Calculated properties

Formula, Symmetry, Method, Remark, Formation energy [eV/atom]
HfTiN2, P-6m2, MACE-MPA-0 (machine-learned potential), -, -1.7
ordered Cd0.5Zn0.5Se, "P3m1, trigonal", r2SCAN+D3(BJ), doubtful: it includes the strain energy of another functional's geometry, -0.7